Simulation summary

Crystal; System; Functional; Remark; Thermochemical threshold energy at 0 K [eV]
gas-phase dissociative electron attachment e⁻ + LaCp2H → LaCpH⁻ + Cp; -; r2SCAN-D4//ωB97X-D3(BJ); not checked against measurements; 3.49
the gas-phase ion-pair formation e⁻ + Hf(SiCl3)(NMe2)3 → Hf(NMe2)3⁺ + SiCl3⁻ + e⁻; -; B2GP-PLYP-D3(BJ)//ωB97X-D3(BJ); not checked against measurements; 6.02
gas-phase dissociative electron attachment e⁻ + InMe2(dmp) → InMe2⁻ + dmp; dmp: 3-dimethylaminopropyl; CCSD(T)//ωB97X-D3(BJ); not checked against measurements; 2.05
gas-phase ion-pair formation e⁻ + ZrPh(OMe)3 → Zr(OMe)3⁺ + Ph⁻ + e⁻; -; ωB97M-V//ωB97X-D3(BJ); not checked against measurements; 8.28
gas-phase dissociative ionization e⁻ + BMe2(dmae) → BMe(dmae)⁺ + CH3 + 2 e⁻; dmae: 2-dimethylaminoethoxo; r2SCAN-D4//ωB97X-D3(BJ); not checked against measurements; 7.61
gas-phase dissociative ionization e⁻ + NbF4(OiPr) → NbF3(OiPr)⁺ + F + 2 e⁻; -; r2SCAN-D4//ωB97X-D3(BJ); not checked against measurements; 12.24
gas-phase dissociative electron attachment e⁻ + NbPhCl4 → NbCl4⁻ + Ph; -; B2GP-PLYP-D3(BJ)//ωB97X-D3(BJ); not checked against measurements; -0.13
gas-phase dissociative ionization e⁻ + B(NH2)(NHtBu)2 → B(NHtBu)2 + NH2⁺ + 2 e⁻; -; ωB97M-V//ωB97X-D3(BJ); not checked against measurements; 16.38
gas-phase ion-pair formation e⁻ + SbCl2(NMe2) → SbCl2⁻ + NMe2⁺ (rearranged) + e⁻; -; CCSD(T)//ωB97X-D3(BJ); "not checked against measurements; a ground state's spin is unsure"; 6.32
the gas-phase dissociative ionization e⁻ + Co(acac)(C2H4) → Co(C2H4) + acac⁺ (rearranged) + 2 e⁻; acac: acetylacetonato; ωB97M-V//ωB97X-D3(BJ); "not checked against measurements; a ground state's spin is unsure; spin-contaminated"; 12.96
the gas-phase ion-pair formation e⁻ + SePhCl → SeCl⁻ + Ph⁺ + e⁻; -; r2SCAN-D4//ωB97X-D3(BJ); not checked against measurements; 8.82
gas-phase dissociative electron attachment e⁻ + MgCp2(OH2) → MgCp2⁻ + H2O; -; ωB97M-V//ωB97X-D3(BJ); not checked against measurements; 0.68
gas-phase dissociative electron attachment e⁻ + NbCl5(NHMe2) → NbCl4(NHMe2)⁻ + Cl; -; r2SCAN-D4//ωB97X-D3(BJ); not checked against measurements; 1.07
gas-phase dissociative ionization e⁻ + CrO2(OEt)2 → CrO2(OEt) + OEt⁺ (rearranged) + 2 e⁻; -; PBE0-D3(BJ)//ωB97X-D3(BJ); "not checked against measurements; the double hybrid and the other functionals disagree"; 9.23
gas-phase electron-impact dissociative ionization e + MoO2Cl2(AsH3) → MoO2Cl(AsH3)⁺ + Cl + 2e; -; CCSD(T)//ωB97X-D3(BJ); "not checked against measurements; some of this molecule's thresholds have a large triples correction"; 10.89
the gas-phase dissociative ionization e⁻ + Co(C2Me2)(CO)2(NO) → Co(CO)2(NO) + MeC≡CMe⁺ + 2 e⁻; C2Me2: 2-butyne; r2SCAN-D4//ωB97X-D3(BJ); not checked against measurements; 10.25
reaction Co(SiH3)(CO)4(g) + e⁻ → Co(SiH3)(CO)3⁺(g, rearranged) + CO(g) + 2e⁻; -; r2SCAN-D4//ωB97X-D3(BJ); "not checked against measurements; the double hybrid and the other functionals disagree"; 9.73
the gas-phase ion-pair formation e⁻ + BH(NMe2) → BH⁻ + NMe2⁺ (rearranged) + e⁻; -; ωB97M-V//ωB97X-D3(BJ); not checked against measurements; 10.19
gas-phase dissociative electron attachment e⁻ + TeH(hmds) → Te(hmds)⁻ + H; hmds: bis(trimethylsilyl)amido; ωB97M-V//ωB97X-D3(BJ); not checked against measurements; 0.51
gas-phase ion-pair formation e⁻ + SiCl3(NEt2) → SiCl2(NEt2)⁺ + Cl⁻ + e⁻; -; CCSD(T)//ωB97X-D3(BJ); not checked against measurements; 7.70
gas-phase ion-pair formation e⁻ + NMe3 → NMe2⁺ (rearranged) + CH3⁻ + e⁻; parent molecule: trimethylamine; B2GP-PLYP-D3(BJ)//ωB97X-D3(BJ); not checked against measurements; 8.98
gas-phase ion-pair formation e⁻ + LaCp2(SiH3) → LaCp(SiH3)⁺ (rearranged) + Cp⁻ + e⁻; -; r2SCAN-D4//ωB97X-D3(BJ); not checked against measurements; 7.45
gas-phase ion-pair formation e⁻ + Co(NMe2)2 → Co(NMe2)⁻ + NMe2⁺ (rearranged) + e⁻; -; PBE0-D3(BJ)//ωB97X-D3(BJ); not checked against measurements; 7.90
gas-phase dissociative ionization e⁻ + Ti(NH2)(NMe2)2 → Ti(NH2)(NMe2) + NMe2⁺ (rearranged) + 2 e⁻; -; PBE0-D3(BJ)//ωB97X-D3(BJ); "not checked against measurements; a structure keeps a stray imaginary mode"; 9.33
the gas-phase dissociative ionization e⁻ + Ge(NH2)(dmamp) → Ge(NH2) + dmamp⁺ (rearranged) + 2 e⁻; dmamp: 1-dimethylamino-2-methyl-2-propoxo; ωB97M-V//ωB97X-D3(BJ); not checked against measurements; 8.77
gas-phase dissociative ionization e⁻ + Si(OH)(OMe)3 → Si(OMe)3 + OH⁺ + 2 e⁻; -; CCSD(T)//ωB97X-D3(BJ); not checked against measurements; 18.87
gas-phase dissociative ionization e⁻ + AlMe2(hmds) → AlMe2⁺ + hmds + 2 e⁻; hmds: bis(trimethylsilyl)amido; r2SCAN-D4//ωB97X-D3(BJ); not checked against measurements; 10.85
gas-phase dissociative electron attachment e⁻ + SiCl3(iPr-amd) → SiCl2(iPr-amd) + Cl⁻; iPr-amd: N,N'-diisopropylacetamidinato; ωB97M-V//ωB97X-D3(BJ); not checked against measurements; 1.02
gas-phase dissociative ionization e⁻ + Fe(C2Me2)(CO)4 → Fe(CO)4⁺ + MeC≡CMe + 2 e⁻; C2Me2: 2-butyne; ωB97M-V//ωB97X-D3(BJ); "not checked against measurements; far from the other functionals; the double hybrid and the other functionals disagree; a ground state's spin is unsure"; 7.95
gas-phase dissociative electron attachment e⁻ + Ru(MeCp)H → RuH⁻ + MeCp; -; CCSD(T)//ωB97X-D3(BJ); "not checked against measurements; some of this molecule's thresholds have a large triples correction"; 3.37
gas-phase ion-pair formation e⁻ + CoCp(C2Me2)(CO) → CoCp(C2Me2)⁻ + CO⁺ + e⁻; C2Me2: 2-butyne; PBE0-D3(BJ)//ωB97X-D3(BJ); "not checked against measurements; the double hybrid and the other functionals disagree"; 14.18
the gas-phase ion-pair formation e⁻ + Zr(OMe)4(OMe2) → Zr(OMe)4⁻ + Me2O⁺ + e⁻; -; r2SCAN-D4//ωB97X-D3(BJ); not checked against measurements; 10.27